{"compound": "NaAg2Te2", "space_group": "P-3m1", "system": "(01-12) surface", "method": "r²SCAN", "WF [eV]": 4.82}